compound, symmetry, case, theory, remark, result
Pt2PdZn4, No. 139, "Zn_Pt×, simulation box of 28 atoms", OFR2, -, average DOS within approximately ±0.4 eV of the Fermi level 0.293 states/eV per atom
Nb4O5, P42/nmc, "W substituting for Nb, 1 in 16", TM, -, average DOS within approximately ±0.4 eV of the Fermi level 0.283 states/eV per atom
Y5AgZn2, No. 69, -, PBEsol, -, average DOS within approximately ±0.4 eV of the Fermi level 1.146 states/eV per atom
YRhAuAg, Pmmm, "Cd substituting for Ag, 1 in 8", r²SCAN+SOC, -, average DOS within approximately ±0.4 eV of the Fermi level 0.287 states/eV per atom
A15 Cr3Pt, -, "Re_Pt, 12.5% Re-doped", HSE06, -, average DOS within approximately ±0.4 eV of the Fermi level 0.880 states/eV per atom
ZrNb5N6, No. 187, "V_N× (site 3 of 3), simulation box of 48 atoms", HSE06, -, average DOS within approximately ±0.4 eV of the Fermi level 0.230 states/eV per atom
ZrAgSi2, P4/nmm, -, SOGGA, -, average DOS within approximately ±0.4 eV of the Fermi level 0.414 states/eV per atom
AgCu4F8, No. 12, "V_F× (site 1 of 3), simulation box of 26 atoms", r2SCAN, "doubtful: the average over energy may be far from the value at the Fermi level itself, and can even change the other way", average DOS within approximately ±0.4 eV of the Fermi level 0.328 states/eV per atom; spin polarization ratio near the Fermi energy -81.02 %
ordered Hf0.5Zr0.5Ir3, No. 123, "vanadium replacing Zr, 1/4 substitution", HISS, -, average DOS within approximately ±0.4 eV of the Fermi level 0.406 states/eV per atom
CaMnIn5, No. 123, "V_In× (11-fold site), simulation box of 28 atoms", PBEsol, -, average DOS within approximately ±0.4 eV of the Fermi level 0.549 states/eV per atom; spin polarization ratio near the Fermi energy 1.02 %; total magnetic moment per cell 0.121 μ_B; max. atomic spin moment ms 3.274 μ_B
PdIn, C2/m, "neutral In vacancy (next to 5 In and 6 Pd), 30-atom cell", PBEsol, -, average DOS within approximately ±0.4 eV of the Fermi level 0.397 states/eV per atom
AgZn4In, No. 216, "Cd_Zn, 1/16 substitution", HSE06, doubtful, average DOS within approximately ±0.4 eV of the Fermi level 0.229 states/eV per atom
SrPdP, No. 187, "H_i×, simulation box of 24 atoms", HSE06, doubtful, average DOS within approximately ±0.4 eV of the Fermi level 0.257 states/eV per atom
BiSb2GaTe6, P1, -, HSE06, doubtful: the cell's symmetry or starting geometry may have kept it from a lower structure, average DOS within approximately ±0.4 eV of the Fermi level 0.129 states/eV per atom
B2 PdCu, -, "Re_Pd, 1/16 substitution", HSE06, "doubtful: a missing or small moment may come from starting with too little spin, or none", average DOS within approximately ±0.4 eV of the Fermi level 0.399 states/eV per atom
SrHf2N3, No. 12, "Cl_N (4-fold site), 1/15 substitution", SG4, -, average DOS within approximately ±0.4 eV of the Fermi level 0.251 states/eV per atom